{"compound": "boron nitride (BN)", "space_group": "F-43m, no. 216", "system": "+1% equibiaxial strain in (110)", "method": "PET-OMat-S (machine-learned potential)", "energy relative to the unstrained cell [meV/atom]": 3.511, "mean in-plane stress, positive in tension [GPa]": 9.326}
{"compound": "platinum (Pt)", "system": "+3% biaxial (001) strain at constant perpendicular cell length", "method": "EAM (force field)", "energy relative to the unstrained cell [meV/atom]": 44.29, "mean in-plane stress, positive in tension [GPa]": 14.53}